compound, space group, system, method, remark, hole mass (harmonic mean over directions) [m_e]
Ge2 O6 Sn1, C2, +2% (010) biaxial strain, TPSS, doubtful, 5.745